Calculated properties

When monoclinic SrLiKCl4 (P2_1/m) is calculated with r2SCAN+rVV10, the electron effective mass along the b axis is 0.42 m_e, the conduction-band effective mass at 5° from the c axis is 0.43 m_e and the CB effective mass me* at 5° from the a* direction is 0.57 m_e. When orthorhombic SnSc4S2 (Cmcm) is calculated with DFT-r2SCAN, the 450 nm reflectance is 42 %, the 550 nm reflectance is 41 %, the 633 nm reflectance is 46 % and the 650 nm reflectance is 46 %. When orthorhombic Ir5CoMo2 (Amm2) is calculated with DFT-r2SCAN, the stiffness coefficient c11 is 618 GPa, the stiffness coefficient c12 is 182 GPa, the stiffness coefficient c13 is 212 GPa, the stiffness coefficient c22 is 626 GPa, the stiffness coefficient c23 is 192 GPa and the stiffness coefficient c33 is 580 GPa. We ran DFT-r2SCAN on orthorhombic ScOF (Pbca) and found that its density of states effective mass for electrons is 6.7 m_e, its effective conduction band density of states (300 K) is 4.3e+20 per cm³, its energy separation to the next conduction band is 0.00 eV, its mh is 2.4 m_e, its mh* (DOS) is 4.1 m_e and its Nv at 300 K is 2.1e+20 per cm³. We ran r2SCAN+rVV10 on C10H13ClN3O3P (P-1) and found that its mean Bader effective charge QB of C is 0.35 e, its mean Bader effective charge QB of H is 0.09 e, its mean Bader effective charge QB of P is 3.69 e, its mean Bader effective charge QB of O is -1.43 e, its mean Bader effective charge QB of N is -1.32 e and its mean Bader effective charge QB of Cl is -0.21 e. We ran r2SCAN+U on BaMn2V2O8 (R-3) and found that its net spin moment is 0.00 μ_B/atom. When monoclinic Bi2La4N2Se (C2/m) is calculated with r2SCAN+rVV10, the 450 nm reflectance is 34 %, the 550 nm reflectance is 31 %, the 633 nm reflectance is 29 % and the 650 nm reflectance is 28 %. When Sc2CoSn6 (Cmmm) is calculated with DFT-r2SCAN, the bulk elastic modulus is 75 GPa. We ran r2SCAN+U on Na3Ce3CrO8 (R-3m) and found that its theoretical E_gap is 0.00 eV. We ran r2SCAN+U on trigonal OsFeRaO6 (P312) and found that its magnitude of the spin contribution to the iron magnetic moment in the presence of SOC is 3.93 μB and its magnitude of the spin contribution to the osmium magnetic moment in the presence of SOC is 0.38 μB. We ran DFT-HSE06 on trigonal C10H8N4S (P3_221) and found that its theoretical E_gap is 4.85 eV. When NiIr3 (P-6m2) is calculated with DFT-r2SCAN, the main component Vzz of the EFG tensor at Ni is 0.73 ×10²¹ V/m², the (Vxx − Vyy)/Vzz at the Ni site is 0.00, the Ni quadrupolar coupling constant CQ (absolute value) is 2.86 MHz and the highest Ni NQR frequency is 1.43 MHz. We ran DFT-r2SCAN on orthorhombic Al5Zn (Amm2) and found that its mean Bader effective charge QB of Zn is -0.48 e and its mean Bader effective charge QB of Al is 0.10 e. We ran r2SCAN+U on monoclinic Fe3PuB4O12 (C2) and found that its cell volume per atom is 10.2 Å^3/atom. When Ba2AgIn (P21/m) is calculated with DFT-r2SCAN, the quasi-static Q_LSPR (−ε1/ε2) at 633 nm is 0.32, the percentage of solar radiation absorbed by an opaque slab is 48 %, the luminous transmittance of a 10 nm thick film is 43 %, the bandwidth of hyperbolic dispersion is 0.00 eV and the ⟨ε2^inter⟩ (800–2500 nm) is 30. We ran DFT-r2SCAN on trigonal OsRhSrO6 (P312) and found that its cell volume per atom is 13.8 Å^3/atom.